Crystal & Space group & Case & Method & Ionization potential [eV] \\
\hline
LaLuO3 & P3m1 & (11-20) surface, 5.6 Å film & DFT-PBE & 4.13 \\
(100) AlGa$_{2}$NP$_{2}$ surface & #44 & film thickness 3.6 Å & PW91 & 5.09 \\
HgCdSe2 & P3m1 & (11-20) surface, 4.4 Å film & RPBE & 5.62 \\
tetragonal PbO & - & ultrathin sheet, 1L & WC & 4.34 \\